Calculated properties

[rigid-ion Morse (force field)] Ca2SiO4 (space group C2/c): relative total energy (Pnma phase taken as zero) = 21.24 meV/atom
[SevenNet-l3i5 (machine-learned potential)] YScO3 (space group P63/mmc): relative total energy (Pnma phase taken as zero) = 5.83 meV/atom
[PET-OMAD-S (machine-learned potential)] Ni2In-type calcium dihydride, starting from the Cmcm structure: relative total energy (Pnma phase taken as zero) = 40.84 meV/atom
[PBEsol] anatase-type ZrO2 (space group I41/amd): relative total energy (Pnma phase taken as zero) = -15.36 meV/atom
[HSE06] hexagonal nickel monosilicide (space group P6_3/mmc, No. 194) (remark: doubtful: it includes the strain energy of another functional's geometry): relative total energy (Pnma phase taken as zero) = 528.6 meV/atom